Calculated properties

monoclinic SnZrGe2Si2N8 (Pm) by PBE → mean atomic volume 13.4 Å^3/atom
monoclinic Cd2STe (C2/m) by PBE → mean atomic volume 25.3 Å^3/atom
rhombohedral CoCu5Sn6 (R-3), (0001) biaxial strain, ε = -1.5% by SevenNet-l3i5 (machine-learned potential) → mean atomic volume 18.5 Å^3/atom
cubic AgHgH3 (Pm-3m) by PBEsol → mean atomic volume 11.4 Å^3/atom
monoclinic Fe3NiAs8 (P2/m) by PBE → mean atomic volume 15.6 Å^3/atom
Mg2AsBr (R3m) by PBE → mean atomic volume 29.9 Å^3/atom
orthorhombic Pd2Pt3Ni3 (Pmmm) by PBEsol → mean atomic volume 13.3 Å^3/atom
tetragonal BiCu2PS2 (I4/mmm) by PBE → mean atomic volume 21.8 Å^3/atom